Calculated properties

With r²SCAN ΔSCF on r²SCAN+rVV10 geometries, we obtain for a surface O atom (bonded to H and Hf, and to Fe of the adsorbate; accepting an H bond from O; 0.1 Å above the adsorbate-free surface's top heavy atom) beside the adsorbed product of the step Fe(CO)5 → Fe(CO)4* + CO on hydroxylated monoclinic HfO2(-111), with 2.3 terminal OH and 2.3 bridging OH per nm² (coverage 0.76 per nm²) (remark: its lab check passed, but had no case like this; the product may have lower forms) an O 1s CLS in the initial-state approximation, relative to the substrate peak of 0.83 eV. With ωB97M-V//ωB97X-D3(BJ), we obtain for gaseous SiCl2(hfac) (name: dichloro(hexafluoroacetylacetonato)silicon) (remark: not checked against measurements) an adiabatic ionisation energy of 7.65 eV. With HSE06 on r²SCAN geometries, we obtain for the N vacancy at the perfect screw dislocation in BN (F-43m) (Burgers vector 1/2⟨110⟩, line along ⟨110⟩, lowest core structure found, one defect per 10.2 Å of line) (remark: not checked against measurements) a most stable charge state at the dislocation core with the Fermi level at mid-gap of 1 e, a thermodynamically stable defect charge state in bulk, midgap Fermi level of 1 e, an ε(+1/0) − E_VBM,bulk at the core of 3.35 eV, an ε(0/-1) − E_VBM,bulk at the core of 3.50 eV, a bulk defect level (+3/+2) above E_v of 0.47 eV and a bulk defect level (+2/+1) above E_v of 0.64 eV. Calculations on Ag in place of one Ti atom 2.2 Å below the TiN(100) surface with BEEF-vdW on rescaled rev-vdW-DF2 geometries (remark: the same calculation in rev-vdW-DF2 missed its lab check on pure metals; run without spin, though it may be magnetic) yield a substitution energy E_sub (Ag on the Ti site, elemental solid reference states) of 6.30 eV and a ΔE_seg (this site minus the equivalent site at 4.2 Å depth) of -0.36 eV. Calculations on the Zr_La–H_i pair in A-La2O3 (charge +1, spin 1/2, about C1 symmetry, nucleus: Zr with 5 O at 2.05 to 2.22 Å and 1 H at 2.42 Å, part of the defect, 2.42 Å from the atom with the most spin) with r²SCAN on HSE06 geometries (remark: not checked against measurements; this charge is never the stable one) yield a ⁹¹Zr quadrupole coupling constant C_Q of -47.7 MHz. Calculations on the etch step (*O)SiF3 + HCl(g) → *OH + SiClF3(g) (HCl breaking the last Si-O back bond; once the site has reacted with 2 HF) on a-SiO2 surface at a coverage of 4.1 F nm⁻² (Si site, reactant r(Si-F) = 1.56, 1.57, 1.57 Å and r(Si-O) = 1.60 Å, rupture of the 1.60 Å bond, A_cell = 1.45 nm²) with HSE06-D3(BJ)//r²SCAN+rVV10 with a ωB97M-V cluster correction (remark: r2SCAN+rVV10 missed its lab check on barriers; one patch of a glass that a learned potential made; one site of one small amorphous model; the surface is metastable, as it has a lower form) yield a ΔE‡ relative to the adsorbed reactants of 1.56 eV, a transition-state energy relative to the separated reactants of 1.34 eV, a reverse barrier height measured from the adsorbed product state of 1.20 eV and a maximum energy increase from any state to any later state along the reaction path, counting desorption of 1.56 eV. With rev-vdW-DF2, we obtain for the formation of SiH2N(CH3)2* and H* from SiH3N(CH3)2* on the Ni/Si-terminated NiSi(111) slab with PF3 preadsorbed at a surface density of 2.6 nm⁻² (in-plane cell area 1.16 nm²) (remark: the saddle has no imaginary mode on a rigid slab; the layer rearranges into a higher form than its reference, and a lower one may exist) a silicon-hydrogen distance in the activated complex (bond being broken) of 1.78 angstrom, a q_Bader(ads) at the TS of -0.02 e and a zero-point energy contribution to the forward activation barrier of -0.01 eV. Calculations on the reaction Ru(dmpd)2* → Ru(CH3C(CH2)CC(CH2)CH3)(dmpd)* + H* on Ru(10-11) (dmpd: 2,4-dimethylpentadienyl) with harmonic transition-state theory on RPBE//rev-vdW-DF2 (remark: close to its periodic image, so may depend on the cell's size; the barrier may be far too high, as the path may not begin at the reactant's lowest pose) yield a log10 k_b (s⁻¹ per site, unit coverages) at 300 °C of -17.3.